Simulation summary

Calculations on bis(cyclopentadienyl)dimethylhafnium adsorbed on a full inhibitor layer of bis(dimethylamino)dimethylsilane (bound by SiMe2(NMe2)2 → SiC6H17N2* + ½ H2; 1.9 per nm²) on Ru (0001), bare (1.57 nm² cell) with transition-state theory on rev-vdW-DF2//r2SCAN+rVV10 (remark: not checked against measurements; with estimated vibrations) yield a log10(k_des/s⁻¹) for molecular desorption at 150 °C of 12.3.
Calculations on MoF6 adsorbed on a full inhibitor layer of acetic acid (bound by AcOH + OH* → C2H3O2* + H2O; 5.4 per nm²) on a-Al2O3 slab with 7.2 surface OH per nm² (1.11 nm² cell) with transition-state theory on r2SCAN+rVV10 (remark: not checked against measurements; one patch of a glass that a learned potential made; the inhibitors move aside, over an unknown barrier; the reference layer relaxed to a lower form; the slab has a lower form; with estimated vibrations) yield a log10(k_des/s⁻¹) for molecular desorption at 250 °C of 12.0.
Calculations on tricarbonyl(trimethylenemethane)ruthenium adsorbed on a full inhibitor layer of (dimethylamino)trimethylsilane (bound by SiMe3(NMe2) + H* → SiC3H9* + C2H7N; 3.1 per nm²), less one molecule per cell, on hydroxylated monoclinic HfO2(-111), with 2.3 terminal OH and 2.3 bridging OH per nm² (1.31 nm² cell) with transition-state theory on ωB97M-V//r2SCAN+rVV10 (remark: not checked against measurements; the reference layer relaxed to a lower form; with estimated vibrations) yield a log10(k_des/s⁻¹) for molecular desorption at 150 °C of 11.3 and a log10(k_des/s⁻¹) for molecular desorption at 250 °C of 12.9.
Calculations on bis(ethylcyclopentadienyl)ruthenium adsorbed on a full inhibitor layer of butanoic acid (bound by nPrCOOH → C4H7O2* + ½ H2; 5.6 per nm²) on pristine (100) surface of TiN (1.78 nm² cell) with transition-state theory on r2SCAN+rVV10 (remark: not checked against measurements; with estimated vibrations) yield a log10(k_des/s⁻¹) for molecular desorption at 150 °C of 12.2.
With transition-state theory on HSE06-D3(BJ)//r2SCAN+rVV10, we obtain for (cyclopentadienyl)tris(dimethylamido)hafnium adsorbed on a full inhibitor layer of octylphosphonic acid (bound by OctPO3H2 + NH2* → PC8H18O3* + NH3; 4.3 per nm²), less one molecule per cell, on amorphous Si3N4, surface groups: 4.3 NH2/nm² + 4.3 NH/nm² (1.16 nm² cell) (remark: not checked against measurements; one patch of a glass that a learned potential made; the reference layer relaxed to a lower form; the slab has a lower form; with estimated vibrations) a log10(k_des/s⁻¹) for molecular desorption at 150 °C of 12.2.
Calculations on tetrakis(dimethylamido)hafnium adsorbed on a full inhibitor layer of hexanethiol (bound by HexSH → C6H13S* + ½ H2; 6.1 per nm²) on W (110), bare (1.48 nm² cell) with transition-state theory on optB88-vdW//r2SCAN+rVV10 (remark: not checked against measurements; with estimated vibrations) yield a log10(k_des/s⁻¹) for molecular desorption at 150 °C of 12.0.
Calculations on triisobutylaluminium adsorbed on a full inhibitor layer of (dimethylamino)trimethylsilane (bound by SiMe3(NMe2) + H* → SiC3H9* + C2H7N; 2.8 per nm²) on a-SiO2 slab with 4.1 surface OH per nm² (1.45 nm² cell) with transition-state theory on rev-vdW-DF2//r2SCAN+rVV10 (remark: not checked against measurements; one patch of a glass that a learned potential made; the slab has a lower form; with estimated vibrations) yield a log10(k_des/s⁻¹) for molecular desorption at 150 °C of 12.9.
Calculations on HfCl4 adsorbed on a full inhibitor layer of butanethiol (bound by BuSH → C4H9S* + H*; 3.6 per nm²) on pristine Si–Co–Si trilayer-terminated CoSi2(111) (1.10 nm² cell) with transition-state theory on r2SCAN+rVV10 (remark: not checked against measurements; with estimated vibrations) yield a log10(k_des/s⁻¹) for molecular desorption at 150 °C of 12.4.
With transition-state theory on optB88-vdW//r2SCAN+rVV10, we obtain for tricarbonyl(1,3-cyclohexadiene)ruthenium adsorbed on a full inhibitor layer of aniline (bound by aniline → C6H6N* + ½ H2; 5.4 per nm²) on bare Cu(111) (1.48 nm² cell) (remark: not checked against measurements; with estimated vibrations) a log10(k_des/s⁻¹) for molecular desorption at 150 °C of 12.4.
Calculations on bis(ethylcyclopentadienyl)ruthenium adsorbed on a full inhibitor layer of butanethiol (bound by BuSH → C4H9S* + ½ H2; 5.0 per nm²), less one molecule per cell, on Mo(110)-(2×1)-O (0.5 ML, threefold hollow sites) (1.82 nm² cell) with transition-state theory on rev-vdW-DF2//r2SCAN+rVV10 (remark: not checked against measurements; a better pose may have been missed; the reference layer relaxed to a lower form; with estimated vibrations) yield a log10(k_des/s⁻¹) for molecular desorption at 150 °C of 12.8.
Calculations on H2 adsorbed on amorphous WO3 with 4.1 OH per nm² (a model of tungsten's native oxide), carrying the product of Mo(C6H6)2 → Mo(C6H6)* + C6H6 (1.46 nm² cell) with transition-state theory on HSE06-D3(BJ)//r2SCAN+rVV10 (remark: not checked against measurements; one patch of a glass that a learned potential made; the precursor's own reaction is doubtful) yield a log10(k_des/s⁻¹) for molecular desorption at 150 °C of 12.9, a log10(k_des/s⁻¹) for molecular desorption at 250 °C of 12.9, a log10(k_des/s⁻¹) for molecular desorption at 350 °C of 13.0 and a log10(k_des/s⁻¹) for molecular desorption at 450 °C of 13.0.
Calculations on bis(ethylcyclopentadienyl)ruthenium adsorbed on a full inhibitor layer of 3-hexyne (bound by hexyne + H* → C6H11*; 2.8 per nm²) on wz-CoO(0001) with 5.7 bridging OH nm⁻², as a model of the native oxide on cobalt (1.40 nm² cell) with transition-state theory on rev-vdW-DF2//r2SCAN+rVV10 (remark: not checked against measurements; this method nearly closes the oxide's gap; with estimated vibrations) yield a log10(k_des/s⁻¹) for molecular desorption at 150 °C of 12.7.
Calculations on H2 adsorbed on a full inhibitor layer of butylphosphonic acid (bound by BuPO3H2 + H* → PC4H10O3* + H2; 5.1 per nm²) on dimerized Si(100)-(2×1) surface saturated with one H atom per dimer atom (1.18 nm² cell) with transition-state theory on rev-vdW-DF2//r2SCAN+rVV10 (remark: r2SCAN+rVV10 missed its lab check on layers' densities and losses) yield a log10(k_des/s⁻¹) for molecular desorption at 150 °C of 12.4, a log10(k_des/s⁻¹) for molecular desorption at 250 °C of 12.3, a log10(k_des/s⁻¹) for molecular desorption at 350 °C of 12.2 and a log10(k_des/s⁻¹) for molecular desorption at 450 °C of 12.2.
With transition-state theory on r2SCAN+rVV10, we obtain for H2 adsorbed on disordered RuO2 layer on Ru(0001), with 3.8 OH per nm² (a model of ruthenium's native oxide), carrying the product of WF6 → WF5* + F* (with further changes of bonds) (1.57 nm² cell) (remark: not checked against measurements; one patch of a glass that a learned potential made; the precursor's own reaction is doubtful) a log10(k_des/s⁻¹) for molecular desorption at 350 °C of 13.1 and a log10(k_des/s⁻¹) for molecular desorption at 450 °C of 13.0.
Calculations on bis(ethylcyclopentadienyl)ruthenium adsorbed on a full inhibitor layer of acetic acid (bound by AcOH + OH* → C2H3O2* + H2O; 4.1 per nm²) on amorphous MoO3 with 4.1 OH per nm² (a model of molybdenum's native oxide) (1.46 nm² cell) with transition-state theory on rev-vdW-DF2//r2SCAN+rVV10 (remark: not checked against measurements; a structure isn't fully relaxed; its electronic state is in doubt; one patch of a glass that a learned potential made; the reference layer relaxed to a lower form; with estimated vibrations) yield a log10(k_des/s⁻¹) for molecular desorption at 150 °C of 12.1.